DFT results

A surface Ir atom (bonded to O and 9 Ir, and to Mg of the adsorbate; 1.3 Å below the adsorbate-free surface's top heavy atom) beside intact adsorbed MgCp2 on Ir(111) surface with a 1/4 ML (2×2) oxygen overlayer in fcc hollow sites (adsorbed at an areal density of 0.98/nm²) was studied in PBEsol ΔSCF on r²SCAN+rVV10 geometries (remark: its lab check passed, but had no case like this; partly dissociated, with a bond stretched by over 18%), where its core-level Ir 4f7/2 binding energy (from the Fermi level, calibrated to one measured line) equals 60.64 eV and its core-level Ir 4f7/2 binding-energy shift (relative to the substrate's own line) equals -0.17 eV.